4H-SiC, nearest-neighbor Sc_Si–Sc_Si pair, 4H polytype, charge -1, spin 1/2, on the quasi-cubic site of Si and the quasi-cubic site of Si, about C1 symmetry, nucleus: Sc with 4 C at 2.09 to 2.13 Å, part of the defect, 2.12 Å from the atom with the most spin | PBEsol on HSE06 geometries | Voronoi spin population of the atom: 0.048 electrons
ferroelectric orthorhombic HfO₂, nearest-neighbor Al_Hf–Ta_Hf pair, charge -1, spin 1/2, about C1 symmetry, nucleus: Hf with 7 O at 2.02 to 2.28 Å, 3.42 Å from the atom with the most spin | HSE06 (remark: the electron may be partly the host's own) | Voronoi spin population of the atom: 0.006 electrons | d-orbital spin population in the atom's PAW sphere: 0.006 electrons
In1 P1, nearest-neighbor O_P–Si_In pair, charge +1, spin 1/2, about Cs symmetry, nucleus: In with 4 P at 2.55 to 2.58 Å, 4.17 Å from the atom with the most spin, mean of 2 alike | r2SCAN on HSE06 geometries (remark: this charge is never the stable one) | Voronoi spin population of the atom: 0.008 electrons
Si, nearest-neighbor Au_Si–Bi_Si pair, charge -1, spin 1/2, about C1 symmetry, nucleus: Si with 3 Si at 2.32 to 2.36 Å and 1 Au at 2.37 Å, 3.91 Å from the atom with the most spin | PBEsol on HSE06 geometries | Voronoi spin population of the atom: 0.129 electrons
ordered Hf₀.₅Zr₀.₅O₂ (Pc), nearest-neighbor C_O–La_Hf pair, polar orthorhombic phase, Hf and Zr in alternate (001) planes, charge 0, spin 1/2, on the O site with 2 Hf and 2 Zr at a mean 2.19 Å, about C1 symmetry, nucleus: C with 1 O at 1.40 Å, 2 Zr at 2.15 to 2.59 Å, 1 Hf at 2.17 Å and 1 La at 2.58 Å, part of the defect and with the most spin | r2SCAN on HSE06 geometries (remark: this charge is never the stable one) | Voronoi spin population of the atom: 0.587 electrons
C-type Y₂O₃, nearest-neighbor F_O–V_Y pair, charge -1, spin 1/2, on the Y site with 6 O at a mean 2.28 Å, about C1 symmetry, nucleus: Y with 6 O at 2.11 to 2.40 Å, 2.4 Å from the atom with the most spin | HSE06 (remark: this charge is never the stable one) | Voronoi spin population of the atom: -0.005 electrons | s contribution to the site's PAW-sphere spin magnetisation: -0.001 electrons | net p-electron spin within the atom's projector augmented-wave sphere: -0.002 electrons | d-orbital spin population in the atom's PAW sphere: -0.006 electrons | N_f↑ − N_f↓ in the atom's PAW sphere: 0.001 electrons
Mg1 O1, point defect Cr_Mg, charge 0, spin 2, about D4h symmetry, nucleus: Cr with 6 O at 2.07 to 2.20 Å, part of the defect and with the most spin | HSE06 | Voronoi spin population of the atom: 3.662 electrons | s contribution to the site's PAW-sphere spin magnetisation: 0.023 electrons | net p-electron spin within the atom's projector augmented-wave sphere: 0.024 electrons | d-orbital spin population in the atom's PAW sphere: 3.594 electrons
rutile SnO2 (P42/mnm), F on O's site next to In on Sn's site, charge +1, spin 1/2, about Cs symmetry, nucleus: Sn with 6 O at 2.00 to 2.17 Å, 2.17 Å from the atom with the most spin | DD-PBE0 on HSE06 geometries | Voronoi spin population of the atom: -0.006 electrons
m-ZrO₂, nearest-neighbor Ca_Zr–V_O pair, charge -1, spin 1/2, on the O site with 3 Zr at a mean 2.09 Å, about C1 symmetry, nucleus: Zr with 6 O at 2.04 to 2.26 Å, with the most spin | DD-PBE0 on HSE06 geometries | Voronoi spin population of the atom: 0.337 electrons
hexagonal La₂O₃, vanadium substitutional on La, charge +1, spin 1/2, about Cs symmetry, nucleus: La with 7 O at 2.33 to 2.72 Å, 3.4 Å from the atom with the most spin, mean of 2 alike | HSE06 | Voronoi spin population of the atom: 0.000 electrons
Al1 N1, nearest-neighbor Sc_Al–Ti_Al pair, charge 0, spin 1/2, about Cs symmetry, nucleus: Sc with 4 N at 2.03 to 2.09 Å, part of the defect, 3.12 Å from the atom with the most spin | r2SCAN on HSE06 geometries | Voronoi spin population of the atom: 0.051 electrons
zinc-blende Si₀.₅Ge₀.₅, point defect Cd_Si, an ordered alloy, charge -1, spin 1/2, about Cs symmetry, nucleus: Ge with 3 Si at 2.36 to 2.39 Å and 1 Cd at 2.52 Å, 4.14 Å from the atom with the most spin, mean of 2 alike | DD-PBE0 on HSE06 geometries (remark: sensitive to the k-mesh) | Voronoi spin population of the atom: 0.034 electrons